Simulation summary

compound  symmetry  system  method  remark  result
reaction Pt(CH2CHCH2)2* → Pt(CH2CHCH2)(CH2CHCH)* + H* on Si-terminated PtSi(011) (axes b < a < c) precovered with 3.8 CH2CHCH2 per nm²  -  1.58 nm² surface supercell  optB88-vdW//rev-vdW-DF2  the same calculation in rev-vdW-DF2 missed its lab check on clean surfaces' barriers; the layer rearranges into a higher form than its reference, and a lower one may exist  E_TS − E_IS, with the adsorbed reactant as initial state 1.75 eV; coverage-induced shift of the transition-state energy from its clean-surface value, both relative to the gas phase 1.87 eV
hafnium oxide (HfO2)  -  Hf PKA, baddeleyite-type P2_1/c (a < b < c, β = 99°), 7-fold coordinated by O, 192 atoms, T = 0 K, PKA direction ~3° from a bond line, directed away from the bonded atom, 16° from the direction toward a bonded neighbour, 68° from c, passing 0.6 Å from the O atom 2.1 Å ahead, one run at E_PKA = 61.6 eV  r2SCAN molecular dynamics  -  potential energy relative to the perfect crystal at 8.2 fs 5.74 eV; potential energy relative to the perfect crystal at 12.42 fs 11.22 eV; potential energy relative to the perfect crystal at 18.38 fs 16.66 eV; potential energy relative to the perfect crystal at 27.21 fs 25.18 eV; potential energy relative to the perfect crystal at 42.11 fs 30.31 eV; potential energy relative to the perfect crystal at 61.87 fs 31.89 eV
surface reaction CH2C(CH)NH2* → CH2C(CH)NH* + H* over θ-CuAl2(101) (Al/Cu termination)  -  -  harmonic transition-state theory on rev-vdW-DF2  this method missed its lab check on barriers; the surface itself rearranges  log10 of the forward rate constant in s⁻¹ at 200 °C 0.8; log10 of the forward rate constant in s⁻¹ at 300 °C 2.8; log10 of the forward rate constant in s⁻¹ at 400 °C 4.2
transformation of Ga(NH2)2(NH3)(NHGa(NH2)2(NH3)) into Ga(NH2)2(NH3)(OOH) and Ga(NH2)3(NH3) by reaction with H2O2 under aqueous conditions  -  1 M undissociated species in pure water, implicit solvent only  DLPNO-CCSD(T)/CBS//B3LYP-D4 plus ωB97M-V/SMD solvation  checked against only a few measurements  Δ_rG(25 °C) -20.3 kJ/mol
elementary step (CH3)2NNH2* → N(CH3)2* + NH2* over Ru(0001) at a (Cp) precoverage of 1.9 per nm²  -  1.59 nm² surface supercell  RPBE//rev-vdW-DF2  the clean surface's cell may differ in width  coverage-induced shift of the transition-state energy from its clean-surface value, both relative to the gas phase 0.80 eV
Co interstitial in a-TeO2  -  q = -1 e, Fermi level in mid-gap, arithmetic mean over the global-minimum sites of the cells  HSE06 on r2SCAN geometries  not checked against measurements; a learned potential made the glass; charge or spin leaves the guest in some cells; an electronic state is unsure  solution energy with a gas-phase Co atom as reference -2.96 eV
O_i near the a-Al2O3/a-InGaZnO4 interface  -  site in a-InGaZnO4 at 4.4 Å from interface no. 1, bound to 2 O in the +2 state and to 2 Ga plus 1 Zn in the -2 state, Fermi energy at the a-InGaZnO4 valence band edge, vs. O2 molecules  r2SCAN  one site in one model; the defect moves or rebonds away from this site; not converged with the cell's size; not checked against measurements  formation energy of the -1 charge state 1.32 eV
(111) face of bare aluminum  -  ordered monolayer of the thiol C6H6S (R-SH → RS* + ½ H2, R = phenyl)  rev-vdW-DF2  not checked against measurements; a thicker slab binds a little more weakly; a small difference, which magnifies errors  reaction energy ΔE_r per molecule inserted into the monolayer (from 3.63 to 4.15 molecules/nm², negative if downhill) -1.1 eV; reaction energy ΔE_r per molecule inserted into the monolayer (from 4.15 to 4.84 molecules/nm², negative if downhill) -0.7 eV
magnesium oxide (MgO)  -  complex of substitutional Ti on the Mg site and substitutional F on the O site, charge +1, spin 1, about C4v symmetry  r2SCAN on HSE06 geometries  -  total fluorine spin population 0.06 electrons; total magnesium spin population 0.05 electrons; total oxygen spin population 0.22 electrons; total titanium spin population 1.67 electrons
wurtzite AlN  P63mc  Sc on Al's site next to a vacancy of Al, charge -1, spin 1, about Cs symmetry, nucleus: N with 4 Al at 1.89 to 1.90 Å, 2.91 Å from the atom with the most spin, mean of 2 alike  r2SCAN on HSE06 geometries  -  C_Q(¹⁴N) -0.05 MHz; spin density integrated over the atom's Voronoi cell 0.033 electrons
hydrogenated amorphous SiC with 42 atomic percent hydrogen (simulated as Si40C44H60)  -  reaction Si-H + HBr → Si-Br + H2 of one molecule with one Si-H bond, attack at Si bearing 1 H and 3 C, leaving H attached to 1 Si, one 1.48 Å bond chosen as representative  transition-state theory on r2SCAN+rVV10  not checked against measurements; the glass is a bond-switching model; may be several orders of magnitude too high; no tunnelling or back reaction  log10 of the reaction rate constant k in s⁻¹ at 25 °C, starting from the molecular precursor state beside the bond -7.7; log₁₀ k_eff (effective rate per bond in s⁻¹, equilibrium with 1 bar gas, 25 °C) -25.0
amorphous In-Ga-Zn-O (In:Ga:Zn = 3:2:1)  -  Zn atom (bonded to 5 O; 3.12 Å from the defect) at interstitial H (charge -1; as H on metal; nearest metals Zn at 1.7 Å, Zn at 1.8 Å, Ga at 3.1 Å, Zn at 3.1 Å and Ga at 3.2 Å)  HSE06 on r2SCAN geometries  such values missed their lab check; a learned potential made the glass; usually not the lowest form at this charge  ⁶⁷Zn quadrupole coupling constant (C_Q) -7.7 MHz